Q: What does PBE0-D3(BJ) give for the gas-phase reaction Sc(NH2)3 → Sc(NH2)2 + NH2?
A: The Sc-N distance to the leaving ligand in the reactant is 1.994 Å, the total Wiberg-Mayer bond order to the leaving ligand is 0.95, the relaxed force constant of the bond that breaks is 265 N/m, the Bader charge on the leaving ligand in the reactant is -0.68 e and the electronic dissociation energy to unrelaxed fragments is 427 kJ/mol.